DFT results

single Mo atom on suspended single-layer GaSe with one V_Se in the top face (at its deepest site) was studied in r²SCAN+rVV10, where its height above the mid-plane of the sheet equals 0.13 Å, its Bader charge of Mo equals 0.19 e, its Hirshfeld magnetic moment of Mo equals 1.30 Bohr magnetons, its net spin moment equals 2 Bohr magnetons, its minimum Mo–Ga distance equals 2.47 Å and its minimum Mo–Se distance equals 2.74 Å.
Within rev-vdW-DF2, single Ru atom on free-standing monolayer 1H-TaS2 with one S of the top layer substituted by O (at the transition state for passing through) is found to have a height above the mid-plane of the sheet of -0.85 Å, a Bader charge of Ru of 0.16 e, a Hirshfeld magnetic moment of Ru of 0.00 Bohr magnetons, a net spin moment of 0 Bohr magnetons, a minimum Ru–S distance of 2.32 Å and a minimum Ru–Ta distance of 2.42 Å.
one Al atom on free-standing monolayer 1H-NbS2 with one S vacancy in the upper face (where it lands from below) was studied in rev-vdW-DF2 (remark: the same calculation in r2SCAN+rVV10 missed its lab check), where its height above the mid-plane of the sheet equals -3.08 Å.
Within r²SCAN+rVV10, single Sn atom on freestanding monolayer h-BN with one N vacancy (where it lands from above) (remark: this method missed its lab check) is found to have a height above the mid-plane of the sheet of 2.01 Å.
Within r²SCAN+rVV10, one Mo atom on free-standing monolayer 1H-MoSe2 with O in place of one Se of the upper face (where it lands from below) (remark: this method missed its lab check) is found to have a height above the mid-plane of the sheet of -3.52 Å.
Within r²SCAN+rVV10, single Co atom on free-standing monolayer 1H-WSe2 with a single W vacancy (where it lands from above) (remark: this method missed its lab check) is found to have a height above the mid-plane of the sheet of 0.00 Å.
Within r²SCAN+rVV10, one Li atom on free-standing monolayer h-BN with a Stone-Wales defect (where it lands from above) (remark: this method missed its lab check; the atom heals the defect) is found to have a height above the mid-plane of the sheet of 2.49 Å.
single In atom on free-standing monolayer 1H-MoTe2 with one Te of the top layer substituted by O (where it lands from below) was studied in r²SCAN+rVV10 (remark: this method missed its lab check), where its height above the mid-plane of the sheet equals -4.10 Å.
Within r²SCAN+rVV10, one Co atom on free-standing monolayer h-BN with a Stone-Wales defect (where it lands from below) (remark: this method missed its lab check; the atom heals the defect) is found to have a height above the mid-plane of the sheet of -1.81 Å.
one Pd atom on free-standing monolayer h-BN with a Stone-Wales defect (where it lands from above) was studied in r²SCAN+rVV10 (remark: this method missed its lab check; the atom heals the defect), where its height above the mid-plane of the sheet equals 1.85 Å.
isolated Ru atom on defective free-standing ML 1T-HfS2 (one V_S, upper S sublayer) (where it lands from below) was studied in r²SCAN+rVV10 (remark: this method missed its lab check), where its height above the mid-plane of the sheet equals -1.48 Å.
one Cs atom on free-standing monolayer 1T-PtSe2 with one Se vacancy in the upper face (where it lands from below) was studied in r²SCAN+rVV10 (remark: this method missed its lab check), where its height above the mid-plane of the sheet equals -4.02 Å.